Computed values

Si(100)-2×1 saturated with one OH and one H per dimer (OH groups aligned on one side of the row), band of the Si-O stretch of OH bonded to Si (one mode per cell) at the reacting site after the step O-H* + Hf(NEtMe)4 → O-Hf(NEtMe)3* + HNEtMe, simulation cell of 1.2 nm² | GGA-PBEsol (remark: the product may have lower forms) | band position (harmonic approximation) 851 cm⁻¹